Calculations on P substituting for S (site 2 of 2) in SeS (P212121) (1 in 16) with r2SCAN+D3(BJ) yield a cell length a of 6.789 Å, a b-axis lattice constant of 7.354 Å, a lattice parameter c of 8.459 Å, a doped-site bond distance d_avg, averaged over the 2 nearest neighbours of 2.300 Å and a change in average atomic volume of -0.175 %.